| formula | symmetry | functional | remark | calculated least direct gap [eV] |
|---|---|---|---|---|
| LaSmZr2O7 | Imma | HSE06 | 4f levels left out | 5.22 |